| compound | space group | system | theory | result |
|---|---|---|---|---|
| tetragonal InB3N2Sb2 | P-4m2 | - | DFT (r2SCAN) | lowest optical phonon at the zone centre (negative if imaginary) -570.5 cm⁻¹ |
| tetragonal Pt4Pd3Si | I4/mmm | - | hybrid DFT (HSE06) | lowest optical phonon at the zone centre (negative if imaginary) 70.68 cm⁻¹ |
| hexagonal MgHf2B6 | P6/mmm | - | PET-MAD-S 1.6 (machine-learned potential) | lowest optical phonon at the zone centre (negative if imaginary) 146.2 cm⁻¹ |
| orthorhombic CsAuCdSe2 | Cmme | (001)-plane biaxial strain: +1.5%, cell clamped out of plane | DFT-PBEsol | lowest optical phonon at the zone centre (negative if imaginary) 26.37 cm⁻¹; mean electronic relative permittivity 5.813; long-wavelength refractive index (mean over directions) 2.411 |
| tetragonal ordered Cd0.25Zn0.75O | P-4m2 | - | DFT (r2SCAN) | lowest optical phonon at the zone centre (negative if imaginary) 64.29 cm⁻¹ |
| 4H-SnS2 | - | applied [1-100]–[11-20] shear of +0.75% | HSE06+D3 | lowest optical phonon at the zone centre (negative if imaginary) 19.87 cm⁻¹ |
| tetragonal Ta2VMo3 | P4/mmm | - | PET-OMat-S (machine-learned potential) | lowest optical phonon at the zone centre (negative if imaginary) 62.96 cm⁻¹ |
| tetragonal Cs2MgH4 | I4/mmm | -2.4% isotropic strain within the (100) plane | DFT-PBEsol | lowest optical phonon at the zone centre (negative if imaginary) 64.11 cm⁻¹; mean electronic relative permittivity 3.946; long-wavelength refractive index (mean over directions) 1.987 |
| tetragonal CuAgHgSnS4 | I-4 | +2.25% isotropic strain within the (001) plane | DFT (LDA) | lowest optical phonon at the zone centre (negative if imaginary) 33.74 cm⁻¹ |
| trigonal CdZn5Te6 | P3m1 | lattice fixed to that of MgZn5Te6 | DFT-PBEsol | lowest optical phonon at the zone centre (negative if imaginary) 22.96 cm⁻¹ |
| rhombohedral HfSeH2 | R3m | - | DFT (r2SCAN) | lowest optical phonon at the zone centre (negative if imaginary) 168.4 cm⁻¹ |
| rhombohedral NiRhF6 | R-3 | - | DFT (r2SCAN) | lowest optical phonon at the zone centre (negative if imaginary) 149.2 cm⁻¹ |
| rhombohedral ordered SnSe0.5S1.5 | R-3m | - | DFT-PBEsol | lowest optical phonon at the zone centre (negative if imaginary) 52.80 cm⁻¹ |
| PbZn5S4Te2 | Cm | - | PET-MAD-S 1.6 (machine-learned potential) | lowest optical phonon at the zone centre (negative if imaginary) 34.31 cm⁻¹ |
| tetragonal B2NP | I-42d | - | DFT (r2SCAN) | lowest optical phonon at the zone centre (negative if imaginary) 412.2 cm⁻¹; mean lattice thermal conductivity at 300 K 185.3 W/(m K); lattice thermal conductivity across the c axis at 300 K 191.2 W/(m K); lattice thermal conductivity along the c axis at 300 K 173.5 W/(m K); mean lattice thermal conductivity at 300 K with a single isotope of each element 200.0 W/(m K) |
| rhombohedral SrHfO3 | R-3 | - | DFT (r2SCAN) | lowest optical phonon at the zone centre (negative if imaginary) 115.7 cm⁻¹; mean electronic relative permittivity 3.628; long-wavelength refractive index (mean over directions) 1.905; birefringence (extraordinary less ordinary index) -0.089 |